At the PBEsol level, a ThGe2(110) slab [I4_1/amd, tetragonal] (4.3 Å thick film) shows a surface energy of 1.10 J/m2.
At the WC level, a CdHgSeTe(11-20) slab [P3m1, trigonal] (9.1 Å thick film) (remark: doubtful: it includes the strain energy of another functional's geometry) shows a surface energy of 0.16 J/m2.
According to PBE, the (010) surface of FeNiB2 [Amm2] (7.3 Å film) has a surface energy of 2.87 J/m2.
According to optB88-vdW, a SrCu2Sb2(100) slab [P4/nmm, tetragonal] (9.0 Å thick film) (remark: doubtful: it includes the strain energy of another functional's geometry) has a surface energy of 0.66 J/m2.
According to MS2, a wurtzite AlP(10-10) slab [P6_3mc, hexagonal] (16.7 Å thick film) (remark: doubtful: it includes the strain energy of another functional's geometry) has a surface energy of 0.94 J/m2.
At the PBE level, a LaCuOS(100) slab [P4/nmm, tetragonal] (6.0 Å thick film) shows a surface energy of 0.74 J/m2.
At the PBEsol level, a NbWGe2Si2(010) slab [Cm, monoclinic] (6.6 Å thick film) shows a surface energy of 2.49 J/m2.
At the MEAM (force field) level, a B2 CoTi(110) slab [Pm-3m, cubic] (12.7 Å thick film) shows a surface energy of 2.76 J/m2.
At the PBEsol level, an ordered Hg0.8Zn0.2Te(11-20) slab [R3m, rhombohedral] (9.1 Å thick film) shows a surface energy of 0.17 J/m2.
At the LDA level, a C38-type MnAlGe(100) slab (9.6 Å thick film) (remark: doubtful: it includes the strain energy of another functional's geometry) shows a surface energy of 1.86 J/m2.
According to PBE, a Sr2MgB2S6(100) slab [C2/m, monoclinic] (9.7 Å thick film) (remark: doubtful: it includes the strain energy of another functional's geometry) has a surface energy of 0.50 J/m2.
At the LDA level, the (100) surface of Te [Cmmm] (9.0 Å film) shows a surface energy of 0.43 J/m2.
According to r2SCAN, a tetragonal WO3(100) slab [P4/ncc, tetragonal] (10.5 Å thick film) has a surface energy of 0.91 J/m2.
According to revPBE, a hexagonal Y2O3(0001) slab [P-3m1, trigonal] (17.7 Å thick film) (remark: doubtful: it includes the strain energy of another functional's geometry) has a surface energy of 0.53 J/m2. When Y2O3 (cubic, Ia-3) is measured, the mean surface energy is 1.66 J/m² (surface enthalpy).
According to PBE, a Ti2PBr(11-20) slab [P-6m2, hexagonal] (6.7 Å thick film) has a surface energy of 0.89 J/m2.
According to LDA, a TiWC2(11-20) slab [R-3m, rhombohedral] (7.6 Å thick film) has a surface energy of 3.66 J/m2.
At the PBEsol level, a HfTaO4(101) slab [P4/mmm, tetragonal] (11.5 Å thick film) shows a surface energy of 1.02 J/m2.
According to MACE-MPA-0 (machine-learned potential), the (110) surface of TaNbRu2 [P4/mmm] (8.7 Å film) has a surface energy of 2.16 J/m2.
According to PBEsol, an orthorhombic Co2P(001) slab (6.5 Å thick film) has a surface energy of 2.32 J/m2.
According to PBEsol, a MgLiSn(110) slab [F-43m, cubic] (4.5 Å thick film) has a surface energy of 0.55 J/m2.
At the PBE level, a HfGa(11-20) slab [P-6m2, hexagonal] (10.9 Å thick film) shows a surface energy of 1.30 J/m2.
According to r2SCAN, a TaNbN(100) slab [P4/nmm, tetragonal] (6.3 Å thick film) (remark: doubtful: it includes the strain energy of another functional's geometry) has a surface energy of 2.55 J/m2.
According to EAM (force field), a NiAu(10-10) slab [R-3m, rhombohedral] (4.9 Å thick film) has a surface energy of 1.30 J/m2.
At the PBE level, the (0001) facet of gray antimony (Sb) (11.1 Å thick film) shows a surface energy of 0.16 J/m2.